Mo(NH2)F* dissociation to MoF* + NH2* on β-Mo2N(001) (Mo/N termination)
functional: rev-vdW-DF2
remark: this method missed its lab check
activation energy (Ea) relative to the adsorbed reactant state: 1.00 eV

MoO2(C2H5)F* dissociation into MoO2F* and C2H5* on Mo(110)
functional: rev-vdW-DF2
remark: this method missed its lab check
activation energy (Ea) relative to the adsorbed reactant state: 0.38 eV

reaction Ru(EtCp)2* → Ru(EtCp)* + (EtCp)* on Ru(0001) precovered with 3.8 NH per nm², 1.59 nm² cell
functional: r²SCAN+rVV10//rev-vdW-DF2
remark: the same calculation in rev-vdW-DF2 missed its lab check on clean surfaces' barriers; a lower path, on which other bonds change too, may exist; the path may rise further; only an estimate, as no saddle converged
activation energy (Ea) relative to the adsorbed reactant state: 2.07 eV
Ea,app (from the gas-phase reactant): 0.76 eV

loss of one H from AlH2(N(CH3)2)* to form AlH(N(CH3)2)* and H* on tungsten (110)
functional: rev-vdW-DF2
remark: this method missed its lab check
activation energy (Ea) relative to the adsorbed reactant state: 0.04 eV
Ea,app (from the gas-phase reactant): -3.40 eV

Cl-transfer step from adsorbed BH2Cl to the Ni(111) surface, BH2Cl* → BH2* + Cl*
functional: r²SCAN+rVV10//rev-vdW-DF2
remark: the same calculation in rev-vdW-DF2 missed its lab check
activation energy (Ea) relative to the adsorbed reactant state: 0.28 eV
Ea,app (from the gas-phase reactant): -1.98 eV

decomposition of surface-bound C2H4 to surface-bound CH2CH and H on Ir(111) with 3.9 coadsorbed C atoms per nm², 1.03 nm² cell
functional: RPBE//rev-vdW-DF2
remark: the search may have missed a lower arrangement of the layer
activation energy (Ea) relative to the adsorbed reactant state: 0.56 eV
transition-state energy relative to that on the clean surface, both referenced to the gas phase: 0.48 eV

dissociation of adsorbed SiHCl into adsorbed SiCl and H on the Co/Si-terminated CoSi2(110) surface
functional: r²SCAN+rVV10//rev-vdW-DF2
remark: the same calculation in rev-vdW-DF2 missed its lab check; the top lies below the separated reactants or products
activation energy (Ea) relative to the adsorbed reactant state: -0.04 eV

the reaction CH3NHC* → CH3NC* + H* on Rh(111)
functional: rev-vdW-DF2
remark: this method missed its lab check
activation energy (Ea) relative to the adsorbed reactant state: 1.29 eV